Computed values

Within DFT-LDA, the (001) tetragonal CaCoF$_{4}$ surface (I4$_{1}$/a, No. 88) (10.9 Å film) is found to have a net moment of 0.5 μB per atom.
A (001) thin film of CoNi$_{2}$ (about 10 Å thick, with Pt for the outermost Ni) was studied in HSE03, where its net moment equals 1.2 μB per atom.
Within GAM, a (001) thin film of Fe$_{5}$Ni$_{6}$Ge (about 10 Å thick (on the ordered crystal's own axes), with Co for the outermost Fe) is found to have a net moment of 1.3 μB per atom.
Within TASK, the (11-20) surface of PdNiF6 (R-3) (12.3 Å film) is found to have a net moment of 0.2 μB per atom.
the (001) monoclinic Ni$_{2}$Cu surface (C2/c, No. 15) (6.1 Å film) was studied in r²SCAN, where its net moment equals 0.5 μB per atom.
the (110) cubic VCr$_{2}$Mn surface (F$\bar{4}$3m, No. 216) (6.0 Å film) was studied in rMS-RPBEl (remark: doubtful: the run may have ended in a false, metastable or unconverged electronic or spin state), where its net moment equals 1.5 μB per atom.
Mn6Fe6Pt2CoNi (I4mm) was studied in r²SCAN, where its net moment equals 2.7 μB per atom.
trigonal ordered VSe$_{1.75}$S$_{0.25}$ (P3m1, No. 156) was studied in HSE06+D3(BJ), where its net moment equals 0.4 μB per atom.
Within GGA-PBEsol, the (001) orthorhombic yttrium nickelate surface (5.1 Å film) is found to have a net moment of 0.2 μB per atom.
A (0001) thin film of Nb$_{4}$W$_{3}$ (about 13 Å thick ({111} on the underlying cubic axes), with V for the outermost W) was studied in GGA-PBEsol, where its net moment equals 0.1 μB per atom.
Within DFT-LDA, rhombohedral GeTiTe$_{3}$ (R$\bar{3}$, No. 148) is found to have a net moment of 0.0 μB per atom.
Within HSE, trigonal CoNi (P$\bar{3}$m1, No. 164) is found to have a net moment of 1.3 μB per atom. Measurements on Co0.5Ni0.5 (alloy, Fm-3m) find a saturation moment per atom of 1.14 μB.